Calculated properties

Ir growth on Ir(111) by thermal ALD with alternating (EtCp)Ir(cod) and HCHO pulses, doses: 10 Pa for 2 s then 100 Pa for 10 s, with 5 s purges, cod: 1,5-cyclooctadiene | a mean-field microkinetic model on RPBE//rev-vdW-DF2 (worse than guessing on published processes) (remark: this model missed its lab check; the model has no sink for the precursor's carbon, so any that stays limits growth; no growth of Ir; that may be false, as this functional puts deposition too far uphill) | net growth per cycle (GPC) of Ir at 100 °C: 0.00 atoms/nm² | net growth per cycle (GPC) of Ir at 200 °C: 0.00 atoms/nm² | net growth per cycle (GPC) of Ir at 300 °C: 0.00 atoms/nm² | net growth per cycle (GPC) of Ir at 400 °C: 0.00 atoms/nm²